First-principles data

* Sr [Im-3m]: r²SCAN mean density of states in a window of roughly ±0.4 eV centred on EF 1.462 states/eV per atom
* Zr₂Ni₃ [Cmce, #64]: HSE06 calculated bandgap 0.00 eV
* SrAg2GaSn [Imm2], (010) surface, 9.0 Å film: BLYP calculated bandgap 0.00 eV
* Na₂AcBiSe₄ [P2/m, #10], neutral bismuth antisite on the actinium site (BiAc), 32-atom cell, chemical potentials of the pure elements: HSE06 (remark: doubtful: it includes the strain energy of another functional's geometry) E_f 4.56 eV
* ordered WSe₀.₅Te₁.₅ [P2₁/m, #11], nanosheet, 2-layer slab: TASK ionization potential 4.41 eV
* ordered In₀.₈₇₅Ga₀.₁₂₅Se, neutral gallium antisite on the selenium site (GaSe) (site 3 of 4) in a sheet, simulation box of 32 atoms: r²SCAN height difference Δz between the highest and lowest atoms 5.513 Å, average outward displacement of the defect's nearest neighbors 0.182 Å, greatest distance moved by any host atom 0.243 Å
* Mg₈C₈GeN₁₅ [C2/m, #12], distant pair: HSE06 (remark: doubtful: it includes the strain energy of another functional's geometry) energy of the pair relative to the two isolated defects -0.216 eV
* IrSb [P6₃/mmc, #194]: PBEsol mean density of states in a window of roughly ±0.4 eV centred on EF 0.488 states/eV per atom
* Ti₃InS₆(112̄0) [R3̄, #148], 5.8-Å-thick slab: rev-vdW-DF2 mean density of states in a window of roughly ±0.2 eV centred on EF 0.617 states/eV per atom
* Sr2ScPt4Zn3 [C222], Cu substituting for Zn (5-fold site), 1 in 9: optB88-vdW (remark: doubtful: it includes the strain energy of another functional's geometry) substitutional energy 0.64 eV
* Cd8Se3Te5 [Cm]: HSE06 calculated largest gap near EF 1.372 eV, calculated energy gap between occupied and unoccupied states 1.372 eV
* Ga8P7As [P1], neutral Ga vacancy (site 2 of 8), 32-atom cell: RS-DDH calculated largest gap near EF 1.477 eV, calculated energy gap between occupied and unoccupied states 0.000 eV